Calculated properties

Compound, Space group, Theory, Result
ordered GaP0.4As0.2Sb0.4, I-4m2, PET-MAD-S 1.6 (machine-learned potential), elastic modulus C44 49.53 GPa; ν_VRH 0.242; empirically estimated Vickers hardness 5.836 GPa; polycrystalline P-wave velocity 4.744 km/s; transverse wave speed cT in a polycrystalline solid 2.769 km/s; Debye temperature derived from elastic moduli 316.9 K
Ag2ZnF4 (silver zinc fluoride), I-4, SevenNet-0 (machine-learned potential), elastic modulus C44 2.19 GPa; ν_VRH 0.451